1. Cu₃Ag₂, (101)-cut slab, about 8 Å thick, with In for the outermost Ag: HSE12 calculated band gap 0.00 eV
2. GeBiTe3 (space group P21/m), sheet, 1 layer: MS-B86bl (remark: doubtful: it includes the strain energy of another functional's geometry) heat of formation -0.08 eV per atom